Simulation summary

| compound | space group | theory | remark | mixing energy relative to In and Al in the I4/mmm structure [meV per atom] |
|---|---|---|---|---|
| ordered Al$_{0.75}$In$_{0.25}$ | No. 139 | PET-OMAD-S (machine-learned potential) | doubtful | 132.9 |